TaNb9 [P4/mmm], +2% biaxial strain in the (001) plane, other dimensions held
functional: DFT (PBEsol)
mean in-plane stress, positive in tension: 7.342 GPa

rhombohedral Pd1 Pt2 Si4 [R-3m], -2.4% biaxial strain in the (0001) plane
functional: DFT (PBEsol)
density of states within about 0.2 eV of the Fermi level: 0.344 states/eV per atom
energy relative to the unstrained cell: 18.38 meV/atom
mean in-plane stress, positive in tension: -7.818 GPa

orthorhombic Ni2 Ru3 [Immm]
functional: PBEsol+DMFT
calculated band gap: 0.00 eV

C2H6N4Se2 [P21/c], +0.5% biaxial strain in the (001) plane
functional: r2SCAN+D3(BJ)
electron effective mass: 3.42 m_e

double perovskite Sr2AlTaO6 [Fm-3m]
functional: r2SCAN meta-GGA
lattice constant a: 7.794 Å
density: 6.721 g/cm³
mean distance to the nearest neighbour: 2.089 Å
shortest distance from Sr to its first shell of neighbours: 2.756 Å
longest distance from Sr to its first shell of neighbours: 2.756 Å
experiment: a = 7.791 Å (double perovskite)

cubic Cr1 Ir3 [Pm-3m]
functional: DFT-LDA
magnetic moment: 0.25 μB/atom

rhombohedral Ag7 Cu1 [R-3m], -3% biaxial strain in the (0001) plane, other dimensions held
functional: r2SCAN meta-GGA
density of states within about 0.2 eV of the Fermi level: 0.246 states/eV per atom
mean in-plane stress, positive in tension: -9.181 GPa

B5AlN4As2 [R3]
functional: SCAN
remark: doubtful
electron effective mass: 0.78 m_e

rhombohedral Al1 Fe4 Si2 V1 [R3m], R3m order with 25% unlike pairs
functional: r2SCAN meta-GGA
density of states within about 0.4 eV of the Fermi level: 0.390 states/eV per atom
energy relative to the R-3m order with 100% unlike pairs: 100.7 meV/atom

1T-NbSe2 [P-3m1]
functional: LDA (VWN)
density of states within about 0.2 eV of the Fermi level: 0.613 states/eV per atom
mean Fermi velocity: 4.514 10⁵ m/s

MnRh5Au2 [I4/mmm]
functional: DFT (PBEsol)
remark: not the ground state
formation energy: 0.02 eV/atom

CaFeTeO6 [P312], spins up-up-down
functional: DFT (PBEsol)
magnetic moment: 0.07 μB/atom